DFT results

Task: estimate the ωB97X-D3(BJ) result for the gas-phase ligand exchange Ru(CH3)Cp(CO)2 + Si2H6 → RuHCp(CO)2 + CH3SiH2SiH3.
Answer: length of the newly formed Ru–H bond in the first product 1.58 Å, Mayer bond order of the first product's new ruthenium–hydrogen bond 0.82, partial atomic charge (Hirshfeld) on Ru in product 1 0.26 e, length of the new silicon–carbon bond in the second reaction product 1.88 Å, Mayer bond order (MBO) of the newly formed Si–C bond in the second product 1.11 and Hirshfeld partial charge on Si at the reaction center of the second product 0.23 e

Task: estimate the optB88-vdW//r²SCAN+rVV10 result for the reaction Ru(PhEt)(Et-chd) → Ru(PhEt)* + Et-chd* (Ru(PhEt)(Et-chd) = (1-ethyl-1,4-cyclohexadiene)(ethylbenzene)ruthenium) at a full inhibitor layer of pyridine (bound by pyridine → C5H4N* + ½ H2; 4.5 per nm²), less one molecule per cell, on clean (100) surface of TiN (surface cell area 1.78 nm²) (remark: not checked against measurements; from a constrained structure, not a true saddle).
Answer: TS energy relative to separated reactants 3.55 eV and shift of the transition-state energy by the inhibitor, inhibited less uninhibited surface, each at its best site 3.57 eV

Task: estimate the DFT-r2SCAN result for a Pt substitutional on Si (Pt_Si) in NbSi2 (niobium disilicide) in P6222, no. 180 (remark: not checked against measurements).
Answer: formation energy relative to the most stable Pt site in the extreme Nb-rich limit, where a native defect has zero formation energy 0.00 eV, formation energy relative to the most stable Pt site in the extreme Si-rich limit, where a native defect has zero formation energy 3.77 eV and relative formation energy of Pt (most stable site = 0) at chemical potentials midway between the two limits 0.36 eV

Task: estimate the B3LYP-D4/C-PCM with 12 explicit outer waters result for [Pt(C3H4N2)(H2O)3]²⁺(aq) (square planar, singlet, ligand bound by 1 ring N, protonated at ring N; ligand, in any protonation state: imidazole).
Answer: mean platinum–ring nitrogen bond length 1.993 Å, average Pt–Ow bond distance 2.057 Å, number of hydrogen bonds donated to outer-sphere water molecules 7 and number of hydrogen bonds donated to the solute by outer-shell water molecules 1

Q: What does r²SCAN+rVV10 give for monoclinic P21/c ZrO2 with 6.25% cation-site In doping and 1.56% of O sites vacant for charge compensation (in-plane lattice fixed to the polar phase's (001) plane at +2% biaxial strain, most stable orientation of this phase, one Zr30In2O63 special quasirandom structure)?
A: The mean BEC of In is 3.56 e, the mean BEC of Zr is 5.27 e and the mean BEC of O is -2.62 e.

Q: What does transition-state theory on optB88-vdW//r²SCAN+rVV10 give for the reaction [C4H7O]* + Mo(PhEt)2 → [C4H7O]Mo(PhEt)* + PhEt (Mo(PhEt)2 = bis(ethylbenzene)molybdenum) at a full inhibitor layer of butanal (bound by butanal → C4H7O* + ½ H2; 4.0 per nm²) on bare W(110) (1.48 nm² cell, gas at 10 Pa) (remark: not checked against measurements; a structure isn't fully relaxed; from a constrained structure, not a true saddle; the separated products may be too high; with estimated vibrations)?
A: The lg(r_net / s⁻¹) per site, competing pathways excluded, T = 150 °C is -13.5, the lg(r_net / s⁻¹) per site, competing pathways excluded, T = 250 °C is -11.4 and the lg(r_net / s⁻¹) per site, competing pathways excluded, T = 350 °C is -10.0.

Task: estimate the HSE06//r²SCAN+rVV10 result for the reaction HBr(g) → HBr(surface, split or whole) on initially clean Si(100)-p(2×2) with buckled dimers after adsorption of 5.1 HBr molecules per nm² (1.18 nm² supercell) (remark: r2SCAN+rVV10 missed its lab check on metals; a rebuilt layer, which a real surface needn't reach).
Answer: integral reaction energy at this coverage, averaged from zero coverage -2.09 eV and mean ΔE_rxn from 3.4 nm⁻² up to this coverage -0.51 eV

Q: What does B2GP-PLYP-D3(BJ)//ωB97X-D3(BJ) give for O atom elimination from V(O)H upon gas-phase electron capture to leave the VH⁻ anion (remark: not checked against measurements)?
A: The 0 K thermochemical limit for the reaction is 6.02 eV.